Simulation summary

HSE06 hybrid DFT run on Pd4AuSn in C2/m, (100)-oriented surface, 4.2 Å slab (remark: doubtful: it includes the strain energy of another functional's geometry) finished: surface energy = 1.36 J/m2
r²SCAN+rVV10+SOC run on Zr3Ni4Si4 in Immm, neutral V(Zr) (12-fold site), 33-atom supercell finished: density of states within about 0.4 eV of the Fermi level = 0.486 states/eV per atom
HISS run on SnZnSSe, Br(Se) in a sheet, doped with 25% bromine (remark: doubtful) finished: ionization energy = 5.47 eV
PET-OMat-S (machine-learned potential) run on Pt7NiSi8 in Pm, Au substituting for Pt (site 7 of 7), 1 in 14 finished: substitution energy = 1.81 eV